MgZrNiRh (space group #216)
functional: DFT-r2SCAN
B0: 144 GPa

Sc2Mg2Cu (space group #139)
functional: DFT-r2SCAN
B0: 58 GPa